Crystal  Space group  Case  Functional  Remark  Result
Ag2B2SeS3  C2  S vacancy, site 4c at 0.26 0.22 0.35  HSE06  -  transition level above valence band (+2/0) 0.97 eV; transition level below conduction band (+2/0) 1.78 eV; transition level above valence band (0/-1) 2.02 eV; transition level below conduction band (0/-1) 0.73 eV; transition level above valence band (-1/-2) 2.34 eV; transition level below conduction band (-1/-2) 0.41 eV
zinc blende SZn  F-43m, no. 216  (Na(Zn)–Va(Zn)) defect complex  r2SCAN  Na_Zn–v_Zn can rearrange into a lower defect  binding energy (positive if they attract) (Na_Zn(-1) + v_Zn(0) → Na_Zn–v_Zn(-1)) 0.80 eV; binding energy (positive if they attract) (Na_Zn(-1) + v_Zn(-2) → Na_Zn–v_Zn(-3)) -0.91 eV
GeH3K  P21/m, no. 11  Ga(Ge), in equilibrium with the host's decomposition products  r2SCAN with HSE06 band edges  further charges may be stable  formation energy with Fermi level in mid gap 0.70 eV
monoclinic O2Zr  P21/c, no. 14  (La(Zr)–N(O)) defect complex  r2SCAN  -  binding energy (positive if they attract) (La_Zr(-1) + N_O(+4) → La_Zr–N_O(+3)) 1.21 eV; binding energy (positive if they attract) (La_Zr(-1) + N_O(+2) → La_Zr–N_O(+1)) 0.90 eV; binding energy (positive if they attract) (La_Zr(-1) + N_O(+1) → La_Zr–N_O(0)) 0.73 eV; binding energy (positive if they attract) (La_Zr(-1) + N_O(-1) → La_Zr–N_O(-2)) -0.37 eV
sodium thulium indium selenide (Na3Tm2InSe6)  C2/m, no. 12  Tm(Na), 4g site at (0, 0.33, 0)  r2SCAN+rVV10 with HSE06 band edges  further charges may be stable; 4f levels left out  transition level above valence band (+2/+1) 2.04 eV; transition level below conduction band (+2/+1) 0.17 eV; transition level above valence band (+1/0) 2.16 eV; transition level below conduction band (+1/0) 0.04 eV
Ag2CdGa2S8Zn3  P1, no. 1  N(S), 1a (0.85, 0.82, 0.74)  r2SCAN with HSE06 band edges  -  transition level above valence band (0/-1) 0.73 eV; transition level below conduction band (0/-1) 1.93 eV
magnesium palladium platinum oxide (MgPdPt2O6)  Cmmm, no. 65  Pd(Pt)  r2SCAN with HSE06 band edges  further charges may be stable  emission width at 300 K (hole capture at charge -1) 0.29 eV
ZnSnAsP  I-42d  random alloy  HSE06  -  calculated band gap with spin-orbit coupling 1.16 eV; calculated gap bowing 0.11 eV
BiInS3  P21/m  In on Bi's site, in the growth that favours it most  r2SCAN+rVV10 with HSE06 band edges  further charges may be stable  formation energy with Fermi level at valence band top (charge 0) 0.16 eV; formation energy with Fermi level at valence band top (charge -1) 2.22 eV; formation energy with Fermi level at valence band top (charge -2) 4.29 eV
Li2AgGe  R-3m  (0001) surface, ending in Li over Ag  r2SCAN  -  work function 2.7 eV
Li4N6Si2Sr3 (11-1) surface  C2/m, no. 12  Li-terminated, with LiSrN beneath  r2SCAN  -  outer atoms move out from slab middle (Li) -0.02 Å
titanium chromium carbide (Ti4CrC5)  R-3m, no. 166  (10-11)-oriented surface, terminated by a half-occupied layer of C, with Ti, C, Ti, C and Cr beneath  r2SCAN  -  surface energy 3.3 J/m²